DFT results

We ran r²SCAN+rVV10 on ordered PdGa0.5Al0.5Ge2Ir2Te3 (P21) and found that its theoretical bandgap energy is 0.51 eV.
We ran HSE06 on LuZrF7 (P21) and found that its theoretical E_g^dir is 8.39 eV.
We ran r²SCAN+U on La3AcTi4O14 (lanthanum actinium titanium oxide) (R-3m) and found that its shear elastic modulus is 92 GPa and its Young modulus is 237 GPa.
We ran r2SCAN on the (221) surface plane of Mg2NiPt intermetallic (Fm-3m) and found that its electron work function is 3.90 eV.